Computed values

| Formula | Space group | Case | Method | N(E) within ~0.4 eV of E_F [states/eV per atom] |
|---|---|---|---|---|
| In3La3Pt2Rh | P31m | lead substitutional on indium (Pb_In), 1 of 9 replaced | r2SCAN+SOC | 0.637 |
| Mg2ScZn | I4/mmm | tantalum substitutional on scandium (Ta_Sc), 1 of 10 replaced | GGA-PBEsol | 0.492 |
| AgCuIrMg3Y3 | P3 | neutral interstitial carbon (C_i), 27-site supercell | r²SCAN | 0.644 |
| HfZr3Sb2P2 | P3m1 | - | DFT-LDA | 0.312 |
| CuGa2Rh4Zn | P4/mmm | neutral rhodium-on-zinc antisite (Rh_Zn), 32-site supercell | HSE | 0.386 |
| Zn3Zr2 | P4/mbm | neutral zirconium vacancy (V_Zr), 30-site supercell | v2-sregTM | 0.668 |
| NiAs-type cobalt monoantimonide | - | - | r2SCAN+SOC | 0.675 |
| Ge4Rh6Zr | P-6m2 | - | vdW-DF2 | 0.492 |